First-principles data

r2SCAN+rVV10 predicts that trimethylindium (TMIn) adsorbed on a bare Ru(101̄0) slab (coverage 1.09 per nm², reacted: split into InCH3 (on Ru) and 2 × CH3 (on Ru), 2 In-C bonds opened) has a net atomic (Bader) charge on the original adsorbate atoms of -0.21 e and an adsorbate-induced work function change of -0.53 eV.
r2SCAN+rVV10 gives MeOH adsorbed on bare tetragonal SrTiO3(001), SrO-ended (coverage 0.83 per nm², reacted: split into CH3O (on Sr) and H (on O), 1 O-H bond opened) (remark: the real surface's reconstruction is left out) a net atomic (Bader) charge on the original adsorbate atoms of -0.22 e and a change in vacuum level on adsorption of 0.50 eV.